We ran HSE06 on CZGSe (space group I-4) and found that its heat of formation is -0.5 eV atom⁻¹.

When Cs2NaGaI4 (space group P2/m) is calculated with HSE06, the heat of formation is -1.3 eV atom⁻¹.

When Cs5CuO2Te (space group P4/mmm) is calculated with GAM, the heat of formation is -0.9 eV atom⁻¹.

When Zn2Cd2SSeTe2 (space group Fmm2) is calculated with HSE06, the heat of formation is -0.7 eV atom⁻¹.

We ran HSE06 on La3YSe6 (space group P3m1) and found that its heat of formation is -2.2 eV atom⁻¹.

We ran PBEsol on KCsO (space group P4/nmm) and found that its heat of formation is -0.9 eV atom⁻¹.

When PdAgC2 (space group R-3m) is calculated with PBEsol, the heat of formation is 1.7 eV atom⁻¹.

We ran r²SCAN on Sc2O2Se (space group P-3m1) and found that its heat of formation is -3.2 eV atom⁻¹.